a C vacancy near the interface of SiO2 on 4H-SiC(11-20) (3.8 Å into the 4H-SiC from interface 1, at a site bonded to 4 Si) was studied in r2SCAN meta-GGA (remark: one site in one model; shallow levels aren't counted), where its trap charge state in equilibrium with EF at Ev of 4H-SiC equals 2 e and its equilibrium charge state at EF = EC in 4H-SiC equals -2 e.
Within ωB97M-V/SMD//B3LYP-D4, the first intermediate in the aqueous cleavage of the Si-Si bond of SiF-Si at a corner of a ten-atom cage cut from silicon and capped with H, as on a (111) face (a cluster model of silicon) by F⁻ (3 further explicit waters, etchant at 1 mol/L, associative path; at this point: adduct) is found to have a bond order (Wiberg) of the Si–Si linkage to the departing fragment of 0.92, an IAO charge on the central Si atom of 0.83 e and an intrinsic atomic orbital (IAO) charge of the departing silicon of 0.16 e.
A free-standing 0.62 nm thick (010) film of TiSi2 (Fddd) (with a the shortest axis and c the longest, 9 atomic layers, both faces Si-terminated and cut 0.72 Å above the next Ti layer, with 4.9 Cl atoms/nm² adsorbed in an ordered layer on the top face) was studied in r2SCAN meta-GGA, where its adsorbate height h_Cl measured from the film's topmost atom equals 1.57 Å, its shortest Cl(ads)–Ti interatomic distance equals 2.35 Å and its shortest Cl(ads)–Si interatomic distance equals 2.52 Å.
Within RPBE, cobalt disilicide (Fm3̄m) (fluorite-type structure, under a constant hydrostatic pressure of 4 GPa, in shear on (001) along [110], other stresses relaxed, stress and strain counted from the hydrostatic state) is found to have a shear stress (true) at 1.4% applied shear strain of 1.26 GPa, a shear stress (true) at 3.5% applied shear strain of 3.12 GPa, a shear stress (true) at 7% applied shear strain of 5.95 GPa and a shear stress (true) at 10.5% applied shear strain of 8.03 GPa.